First-principles data

| Crystal | Symmetry | System | Functional | Remark | Result |
|---|---|---|---|---|---|
| SiH2Cl2* dissociation to SiHCl2* + H* on the (111) face of Si-terminated CoSi2 carrying 1.3 ⁱPr-amd per nm² | - | 1.49 nm² cell, iPr-amd: N,N'-diisopropylacetamidinate | harmonic transition-state theory on r2SCAN+rVV10//rev-vdW-DF2 | the same calculation in rev-vdW-DF2 missed its lab check on clean surfaces' barriers | log10(k1/s⁻¹), forward step, T = 200 °C 5.6; log10(k1/s⁻¹), forward step, T = 300 °C 6.8; log10(k1/s⁻¹), forward step, T = 400 °C 7.6; log10 of the reverse rate constant in s⁻¹ at 300 °C, per site at unit coverages -5.4; log10 of the reactive sticking probability at 300 °C, assuming no blocking by the layer -6.0 |
| P atom adsorbed on the Al-terminated Ni2Al3(10-11) surface | - | - | optB88-vdW//rev-vdW-DF2 | the same calculation in rev-vdW-DF2 missed its lab check | formation energy (reference species: PH3(g), H2(g)) -2.07 eV |
| amorphous In-Ga-Zn oxide (In:Ga:Zn = 1:2:1) | - | O atom (bonded to 1 In, 1 Ga and 1 Zn; 2.75 Å from the defect) at an O vacancy holding one H (charge +1; as H on metal; the missing O was bonded to 1 In and 2 Ga; nearest metals Ga at 1.8 Å, In at 2.3 Å, Zn at 2.8 Å, Zn at 2.8 Å and Zn at 3.1 Å) | DFT-r2SCAN | such values missed their lab check; a learned potential made the glass | NQCC C_Q for ¹⁷O 5.25 MHz; quadrupolar asymmetry 0.49 |
| a shorted capacitor of polar (Pca21) Hf0.5Zr0.5O2 (001) between Si-ended CoSi2(001) electrodes | - | 8 cation planes thick, ordered alloy, fluorite-type CoSi2 strained to fit the film, abrupt single-domain model, polarization counted from cubic fluorite, with 1 O removed for each outermost cation at its top interface, polarized away from the top interface | RPBE on r2SCAN+rVV10 geometries | not checked against measurements; the electrode is strained by up to 5.1% | Ez in the film (+z along the out-of-plane polarization) 0.7 MV/cm |
| As1 Nb1 | #109 | suspended (001)-oriented film, 2.95 nm in thickness,, 20 atomic planes, asymmetric terminations, upper face ending in Nb and carrying ordered N adatoms at a coverage of 8.3 nm⁻², 300 K, in-plane transport along the less conducting <100> axis, site-projected within atomic spheres | DFT-r2SCAN | - | ballistic conductance projected onto the N adsorbate, normalized to the total 5.4 %; ballistic conductance projected onto layer 1 from the top (Nb), normalised to the total 9.5 %; ballistic conductance projected onto layer 2 from the top (As), normalised to the total 4.1 %; ballistic conductance projected onto layer 3 from the top (Nb), normalised to the total 12.8 %; ballistic conductance projected onto layer 4 from the top (As), normalised to the total 1.4 %; ballistic conductance projected onto layer 5 from the top (Nb), normalised to the total 6.6 % |
| the reaction Rh(MeCp)(chd)* → Rh(cyclo[C(CH2)CHCHCHCH])(chd)* + H* on Rh(111) precovered with 10.2 H per nm² | - | 1.57 nm² cell, chd: 1,3-cyclohexadiene | harmonic transition-state theory on r2SCAN+rVV10//rev-vdW-DF2 | the same calculation in rev-vdW-DF2 missed its lab check on clean surfaces' barriers; the slab's lower magnetic state isn't used; may be too fast, as any rise to the separated fragments isn't counted | log10(k1/s⁻¹), forward step, T = 200 °C 10.3; log10(k1/s⁻¹), forward step, T = 300 °C 10.7; log10(k1/s⁻¹), forward step, T = 400 °C 11.0 |
| amorphous In-Ga-Zn oxide (In:Ga:Zn = 1:3:2) | - | H on metal at an O vacancy holding two H (charge +2) | HSE06 on r2SCAN geometries | such values missed their lab check, which had only other elements; a learned potential made the glass; some sites include a lasting rearrangement of the glass | ²H nuclear quadrupole coupling constant C_Q (mean absolute value, 8 sites) 0.067 MHz; lower end of the range of ²H C_Q magnitudes at 8 sites 0.033 MHz; largest absolute ²H quadrupole coupling constant C_Q among 8 sites 0.106 MHz; standard deviation (1σ) of the magnitude of the ²H quadrupolar coupling constant C_Q over 8 sites 0.024 MHz |
| B1 MgO with 1 substitutional Cd on the Mg sublattice per 16-formula-unit supercell | - | stress-free Im-3m cell, pseudocubic lattice parameters ordered a ≤ b ≤ c | DFT (LDA) | the same calculation in PBEsol on the r2SCAN+rVV10 structure missed its lab check | electronic contribution to the permittivity along a 3.26; high-frequency dielectric constant along b 3.26; ε∞ (E ∥ c) 3.26 |
| HfO2 | Pca21 | Al on Hf's site next to F on O's site, charge -1, spin 1/2, on the O site with 3 Hf at a mean 2.10 Å, about C1 symmetry, nucleus: Al with 5 O at 1.89 to 2.00 Å and 1 F at 1.94 Å, part of the defect, 3.94 Å from the atom with the most spin | DFT-HSE06 | this charge is never the stable one; the electron may be partly the host's own | ²⁷Al CQ 4.40 MHz; η_EFG 0.62; net spin within the atom's Voronoi cell 0.001 electrons; atomic p spin population ρp (PAW sphere) 0.001 electrons |
| Cu | #225 | tungsten atoms randomly occupying copper lattice sites, concentration of 2.9 per 100 host sites | r2SCAN on PBEsol geometries | - | electronic density of states at the Fermi energy, N(EF) 0.33 states/(eV atom) |
| α-cristobalite SiO2(101) with 4.9 single silanols per nm² | - | etch step (*O)3SiF + HF(g) + H2O(g) → (*O)2SiF2 + *OH + H2O(g) (HF breaking the Si-O back bond, with H2O as the proton's relay; biaxially strained by +2%), 1.70 nm² cell | HSE06-D3(BJ)//r2SCAN+rVV10 | not checked against measurements; a better way to the gas may need less | energy required to desorb the volatile reaction product 0.57 eV |
| CH3Cl adsorbate on D0₂₃-type ZrAl3(110), Al termination | - | - | r2SCAN+rVV10//rev-vdW-DF2 | the same calculation in rev-vdW-DF2 missed its lab check on binding energies | G_ads (harmonic), 10 Pa, 200 °C 0.64 eV; G_ads (harmonic), 10 Pa, 300 °C 0.84 eV; G_ads (harmonic), 10 Pa, 400 °C 1.04 eV |
| a single Ni adatom at a close-packed step of Ta(110) | - | - | transition-state theory on RPBE with PBEsol's prefactor | the same calculation in r2SCAN+rVV10 missed its lab check on barriers | rate constant k(25 °C) per path for descent of the step by hopping 7.5e-06 s⁻¹; rate constant k(100 °C) per path for descent of the step by hopping 0.024 s⁻¹; rate constant k(250 °C) per path for descent of the step by hopping 230 s⁻¹; rate constant k(400 °C) per path for descent of the step by hopping 38000 s⁻¹ |
| CuAl | C2/m | interstitial F next to a vacancy of Cu, vacancy on the 4i Cu site whose nearest neighbor is Al at 2.38 Å, cell with β = 125° | LAK + defect scattering theory | not checked against measurements | direction-averaged residual resistivity per atomic percent in the dilute limit 16.2 μΩ cm per at.% |
| FeF3(01-12) at its fivefold site | - | reaction Fe* + 3 F* + CH4(g) → Fe vacancy + FeF2(CH3)(g) + HF(g) at a top Fe atom (originally bonded to 5 F), 1.33 nm² cell | rev-vdW-DF2//r2SCAN+rVV10 | r2SCAN+rVV10 missed its lab check on which materials etch | ΔE_rxn per atom removed (overall reaction) 4.67 eV |
| 4H-SiC | P63mc | Si on C's site next to interstitial O, 4H polytype, charge 0, on the C site with 4 Si at 1.89 Å, atom: Si with 1 O at 1.61 Å and 3 Si at 2.11 to 2.14 Å, part of the defect | r2SCAN ΔSCF | such values missed their lab check; the frozen core may make Si's shifts 10 to 20% too large | Si 2p XPS chemical shift vs. the mean of all silicon sites in the defect-free crystal -2.29 eV; initial-state Si 2p binding-energy shift with respect to the Si site average in the pristine crystal -2.12 eV; final-state contribution to the Si 2p core-level shift relative to the average over Si sites in the perfect crystal -0.17 eV |